- clean InAs(110), reaction Sb(CH3)3(g) → Sb(CH3)2* + CH3* (dissociative adsorption; Sb(CH3)2 goes to the As atom and CH3 to the In atom) at two bonded surface atoms (bare In and bare As), 1.57 nm² cell: r²SCAN+rVV10 net Bader charge of the reacting As atom at the saddle point -0.81 e, net Bader charge of the reacting In atom at the saddle point 0.89 e, net Bader charge of the reacting Sb atom at the saddle point 1.11 e, net Bader charge of the reacting C atom at the saddle point -0.42 e